SrPtSi2 (Cmcm, No. 63)
functional: r2SCAN+rVV10
rigidity modulus: 49 GPa
elastic modulus: 127 GPa

MnCo2Ga3 (P4/mmm, No. 123)
functional: r²SCAN
mass per unit volume: 8.52 g cm⁻³
energy above the convex hull of competing phases: 51 meV/atom
cohesion energy: 3.71 eV per atom
total density of states (TDOS) at E_F: 0.44 per eV per atom